Computed values

monoclinic HfO2 (space group P21/c), F on O's site next to interstitial N, charge +1, spin 1/2, on the O site with 3 Hf at a mean 2.08 Å, about C1 symmetry, nucleus: Hf with 6 O at 2.11 to 2.21 Å, 1 N at 2.20 Å and 1 F at 2.26 Å, 2.2 Å from the atom with the most spin by HSE06 (remark: this charge is never the stable one) => N↑ − N↓ in the atom's Voronoi cell -0.005 electrons, d contribution to the site's PAW-sphere spin magnetisation -0.007 electrons
diamond cubic Si (space group Fd-3m), In on Si's site next to a vacancy of Si, charge -2, spin 1/2, about C2h symmetry, nucleus: In with 6 Si at 2.81 to 2.83 Å, part of the defect, 2.83 Å from the atom with the most spin by r2SCAN on HSE06 geometries => N↑ − N↓ in the atom's Voronoi cell -0.007 electrons
4H-silicon carbide (space group P63mc, #186), point defect Ta_{i}, 4H polytype, charge 0, spin 1/2, about C3v symmetry, nucleus: Ta with 6 C at 2.19 to 2.36 Å and 6 Si at 2.25 to 2.48 Å, part of the defect and with the most spin by DD-PBE0 on HSE06 geometries => N↑ − N↓ in the atom's Voronoi cell 0.363 electrons